First-principles data

* SrMg3SnN4 in Cm, +1.5% isotropic strain within the (001) plane: hybrid DFT (HSE06) (remark: without LO-TO splitting) highest zone-center phonon frequency 729 cm⁻¹
* AgPdO2 in Pmmm: PET-OMAD-S (machine-learned potential) (remark: without LO-TO splitting) highest zone-center phonon frequency 530 cm⁻¹
* ordered Cd0.25Zn0.75Se in R3m, +1.2% isotropic strain within the (11-20) plane: PET-OMAD-S (machine-learned potential) (remark: without LO-TO splitting) highest zone-center phonon frequency 227 cm⁻¹
* Cs2PbSb2 in Ibam: PET-OMat-S (machine-learned potential) (remark: without LO-TO splitting) highest zone-center phonon frequency 133 cm⁻¹